First-principles data

| crystal | symmetry | functional | remark | formation energy [eV/atom] | experimental value |
|---|---|---|---|---|---|
| wurtzite zinc monosulfide | P6<sub>3</sub>mc | DFT-PBEsol | doubtful: it includes the strain energy of another functional's geometry | -0.82 | ZnS (phase not stated): formation enthalpy = -205.98 kJ/mol, or -1.0674 eV/atom (298.15 K) |
| trigonal Sc<sub>6</sub>GaB<sub>2</sub>Al<sub>3</sub>N<sub>12</sub> | P31m | SevenNet-0 (machine-learned potential) | - | -1.19 | - |
| SnGeSe4 | P2/m | optB86b-vdW | doubtful: it includes the strain energy of another functional's geometry | -0.22 | - |
| cubic spinel zinc indate | - | DFT-PBE | - | -1.51 | - |
| In2SeS | Cm | PBE+D3(BJ) | - | -0.53 | - |
| strontium hafnium niobium oxide Sr2HfNbO6 | P21/c | DFT-r2SCAN | doubtful: it includes the strain energy of another functional's geometry | -3.41 | - |
| monoclinic Pt<sub>2</sub>Au | C2/c | optB88-vdW | doubtful: it includes the strain energy of another functional's geometry | 0.08 | - |
| tetragonal TaTiRu<sub>2</sub> | P4/mmm | DFT-PBEsol | - | -0.53 | - |
| orthorhombic MnFePdNi<sub>3</sub>Pt<sub>2</sub> | Amm2 | MACE-MPA-0 (machine-learned potential) | - | -0.20 | - |
| Ir2RhCo9 | P-62m | RPBE | doubtful: it includes the strain energy of another functional's geometry | 0.05 | - |
| hexagonal TiNb<sub>4</sub>AlC<sub>2</sub> | P-6m2 | vdW-DF-cx | doubtful: it includes the strain energy of another functional's geometry | -0.46 | - |
| RhIrO4 | Cmmm | SevenNet-0 (machine-learned potential) | - | -0.80 | - |